With HSE06, as a correction to r2SCAN+rVV10, we obtain for the (001) surface plane of Ge3Se5F2 [P2_1] (remark: the crystal distorts in a learned potential) an ionisation energy by HSE06 at the most stable face of 8.06 eV and an electron affinity by HSE06 of 5.73 eV.

Calculations on the (100) surface plane of CsYTa2O7 [Pmc2_1] with HSE06, as a correction to r2SCAN yield an ionisation energy by HSE06 at the most stable face of 5.27 eV and an electron affinity by HSE06 of 0.39 eV.

With HSE06, as a correction to r2SCAN+rVV10, we obtain for the (100) surface plane of HgInGaS4 [I-4] an ionisation energy by HSE06 at the most stable face of 7.38 eV and an electron affinity by HSE06 of 4.93 eV.

With HSE06, as a correction to r2SCAN+rVV10, we obtain for the (010) surface plane of Mg2CdTe3 [Cmc2_1] an ionisation energy by HSE06 at the most stable face of 6.19 eV and an electron affinity by HSE06 of 3.55 eV.

With HSE06, as a correction to r2SCAN+rVV10, we obtain for the (001) surface plane of copper zinc tin sulphide (Cu2ZnSnS4) [I-42m] an ionisation energy by HSE06 at the most stable face of 5.40 eV and an electron affinity by HSE06 of 4.21 eV. In the lab, Cu2ZnSnS4 (I-4) shows an ionisation energy of 5.28 eV (single crystal, XPS).

Calculations on the (001) surface of BaSn2O5 [P-1] with HSE06, as a correction to r2SCAN yield an ionisation energy by HSE06 at the most stable face of 4.82 eV and an electron affinity by HSE06 of 0.52 eV.

With HSE06, as a correction to r2SCAN+rVV10, we obtain for the (001) surface plane of CuCdSCl [Pmmn] (remark: the crystal distorts in a learned potential) an ionisation energy by HSE06 at the most stable face of 6.06 eV and an electron affinity by HSE06 of 4.82 eV.

Calculations on the (001) surface plane of Ra3BaSrO(O2)4 [P4/nmm] with HSE06, with the vacuum from r2SCAN yield an ionisation energy by HSE06 at the most stable face of 5.11 eV.

With HSE06, as a correction to r2SCAN+rVV10, we obtain for the (001) surface plane of Cd4(SH)S3Br [P2_1/m] an ionisation energy by HSE06 at the most stable face of 7.48 eV and an electron affinity by HSE06 of 4.91 eV.

With HSE06, as a correction to r2SCAN, we obtain for the (10-12) surface plane of Rb2ScInO4 [P-3m1] (remark: about 0.8 eV less on a face of like energy) an ionisation energy by HSE06 at the most stable face of 5.45 eV and an electron affinity by HSE06 of 1.21 eV.

Calculations on the (001) surface of LiMgCd2BeInS6 [P2/m] with HSE06, as a correction to r2SCAN+rVV10 yield an ionisation energy by HSE06 at the most stable face of 7.44 eV and an electron affinity by HSE06 of 4.57 eV.

With HSE06, as a correction to r2SCAN, we obtain for the (001) surface plane of Ta3SbO9 [P2_1/m] an ionisation energy by HSE06 at the most stable face of 6.91 eV and an electron affinity by HSE06 of 3.21 eV.

With HSE06, as a correction to r2SCAN+rVV10, we obtain for the (001) surface plane of LiCd2InS4 [P2/m] an ionisation energy by HSE06 at the most stable face of 7.29 eV and an electron affinity by HSE06 of 4.92 eV.

Calculations on the (001) surface plane of RbLi2Bi2SbTe3Se3 [Cm] with HSE06, as a correction to r2SCAN+rVV10 yield an ionisation energy by HSE06 at the most stable face of 2.18 eV and an electron affinity by HSE06 of 0.72 eV.